Simulation summary

We ran LDA on a 5-layer stack of BN in Ab Bc Ca Ac Ca stacking (stacking order: bottom → top, anions: uppercase) (remark: not checked against measurements) and found that its lattice parameter fixed to that of the isolated monolayer is 2.489 Å, its ΔV (top vacuum − bottom vacuum) is 297.7 mV and its out-of-plane dipole moment per unit area P_2D (positive upward) is 2.636 pC/m. We ran optB86b-vdW on the AbA BcB AbA CaC AbA polytype of 5-layer MoS2 (stacking order: bottom → top, anions: uppercase) (remark: not checked against measurements) and found that its lattice parameter fixed to that of the isolated monolayer is 3.161 Å, its binding energy per pair of adjacent layers is 25.23 meV/Å^2, its ΔV (top vacuum − bottom vacuum) is 0.2 mV and its out-of-plane dipole moment per unit area P_2D (positive upward) is 0.002 pC/m.